| Crystal | Symmetry | System | Functional | Remark | Result |
|---|---|---|---|---|---|
| YRh2GaSi | P4/nmm | (100) surface, 8.1 Å film | HISS | doubtful | electronic DOS in a window of about ±0.2 eV centered on the Fermi energy 0.364 states/eV per atom |
| YC3O6H3 | R3m, No. 160 | substitutional N impurity at the O site (N_O) (2-fold site), on 1 of 12 sublattice sites | DFT-PBEsol | - | substitution energy E_sub 4.23 eV |
| ruthenium(III) iodide | P6_3/mcm, No. 193 | neutral I self-interstitial (I_i), 24-atom supercell, I-rich conditions | r2SCAN+rVV10 | doubtful: the cells may differ in a second way, such as a distortion that only some of them made, so their differences needn't come from the stated change | E_f 1.13 eV |
| CuYMg | Pbcm, No. 57 | substitutional Al impurity at the Mg site (Al_Mg), on 1 of 8 sublattice sites | r2SCAN+SOC | - | substitution energy E_sub -0.73 eV |
| CuLuSi | P6_3/mmc, No. 194 | substitutional Y impurity at the Lu site (Y_Lu), on 1 of 8 sublattice sites | rev-vdW-DF2 | doubtful: it includes the strain energy of another functional's geometry | substitution energy E_sub -0.26 eV |
| Ti2CSb(10-10) slab | P6_3/mmc, No. 194 | 13.9 Å thick layer | DFT-r2SCAN | - | surface energy 2.15 J m-2 |
| BiCuCa(010) slab | Pnma, No. 62 | 9.2 Å thick layer | SevenNet-0 (machine-learned potential) | - | surface energy 0.55 J m-2 |
| GaIn6 | C2/m, No. 12 | - | DFT-PBEsol | - | electronic DOS in a window of about ±0.4 eV centered on the Fermi energy 0.393 states/eV per atom |
| LaYBC2 | I4mm | neutral La vacancy, 25-atom cell | SCAN+rVV10 | - | electronic DOS in a window of about ±0.4 eV centered on the Fermi energy 0.228 states/eV per atom |
| MgBa | - | thin (101)-oriented layer, about 12 Å thick, with strontium in place of the outermost barium | DFT-HSE06 | - | computed band gap 0.00 eV |
| Ni2CoTe2(010) slab | Ibam, No. 72 | 5.2 Å thick layer | r2SCAN+rVV10 | - | work function Φ 4.49 eV |
| Hf2SSe3 | P2/m, No. 10 | 2D form, 1L | DFT-r2SCAN | - | ionization potential (IP) 5.97 eV |
| SnHgAg2Te4 | I-42m, No. 121 | neutral vacancy on the Te sublattice (V_Te), 32-atom supercell, elemental reference states | optB86b-vdW | doubtful: it includes the strain energy of another functional's geometry | E_f 1.02 eV |
| ZnSn2Mg3O6 | Pm, No. 6 | substitutional Pb impurity at the Sn site (Pb_Sn) (site 1 of 2), on 1 of 4 sublattice sites | r2SCAN+D3(BJ) | - | substitution energy E_sub 0.03 eV |
| Au2Zn2Al | Cmc21 | - | DFT-HSE06 | doubtful: it includes the strain energy of another functional's geometry | ΔHf -0.27 eV atom⁻¹ |
| InTlSc2Se4 | P2/m, No. 10 | - | DFT-PBEsol | - | mean atomic volume 24.6 Å³/atom |
| Mo10Nb5Zr | I4_1/amd, No. 141 | widely separated impurity pair | DFT-HSE06 | - | electronic DOS in a window of about ±0.4 eV centered on the Fermi energy 0.532 states/eV per atom |
| NaLuSe2 | R-3m | (10-10) surface, 10.4 Å film | MACE-MPA-0 (machine-learned potential) | - | surface energy 1.11 J m-2 |
| CaBaAs2(11-20) slab | P-6m2, No. 187 | 11.8 Å thick layer | DFT-r2SCAN | doubtful: the k-mesh, or the interpolation on it, may be too coarse | minimum interatomic distance 2.532 Å |
| In2Rh3Mg(10-10) slab | P-3m1, No. 164 | 15.5 Å thick layer | DFT-HSE06 | - | computed band gap 0.00 eV |
| SnGaRu2Sc4 | R-3m, No. 166 | neutral vacancy on the Sc sublattice (V_Sc) (next to 1 Ga, 4 Ru, 6 Sc and 3 Sn), 32-atom supercell, elemental reference states | DFT-r2SCAN | - | E_f 1.78 eV |
| Ba2Au5Ga | I4mm | - | HSE12 | - | computed band gap 0.00 eV |
| BaZnO2 | Pna21 | (100) surface, 15.8 Å film | DFT (LDA) | - | electron affinity 1.30 eV |
| ZrAg3NaSeS3 | R3m, No. 160 | - | DFT-PBEsol | - | mean atomic volume 24.8 Å³/atom |
| Co7Ti2 | Fmmm, No. 69 | - | DFT-r2SCAN | doubtful | electronic DOS in a window of about ±0.2 eV centered on the Fermi energy 0.893 states/eV per atom; spin polarisation near the Fermi level -47.13 %; VRH shear modulus G 77.91 GPa; aggregate Young's modulus Y (VRH) 204.0 GPa; largest on-site spin moment 1.814 μ_B; Poisson's ratio (Voigt–Reuss–Hill average) 0.309 |
| Al2Fe5(10-11) slab | R-3m, No. 166 | 10.2 Å thick layer | DFT-PBEsol | - | electronic DOS in a window of about ±0.2 eV centered on the Fermi energy 0.879 states/eV per atom; spin polarisation near the Fermi level -40.43 %; largest on-site spin moment 2.680 μ_B |
| ZnRh2Ge | P4/mmm, No. 123 | - | SevenNet-l3i5 (machine-learned potential) | - | softest optical mode frequency at q = 0 (negative if unstable) 52.48 1/cm |
| Al5Y4La | P4/mmm, No. 123 | - | rev-vdW-DF2 | doubtful: it includes the strain energy of another functional's geometry | ΔHf -0.45 eV atom⁻¹ |
| Cu2MnRb2Te4 | - | thin (110)-oriented layer, film thickness ~8 Å, plane indexed on the ordered lattice, S replacing the outermost Te atoms | PBEsol+DMFT | - | maximum long-time d-shell magnetic moment in the paramagnetic phase 3.665 μ_B; largest instantaneous d-shell moment m_inst 3.857 μ_B |
| In3Pt12Ti | P4/mmm, No. 123 | - | DFT-PBEsol | - | electronic DOS in a window of about ±0.4 eV centered on the Fermi energy 0.573 states/eV per atom |
| Sn3SeTe2(11-20) slab | P-3m1, No. 164 | 4.4 Å thick layer | N12-SX | - | computed band gap 1.54 eV |
| AlAgSiTe4 | I-4, No. 82 | neutral Te self-interstitial (Te_i), supercell size: 35 atoms | DFT-r2SCAN | - | greatest distance moved by any host atom 1.152 Å |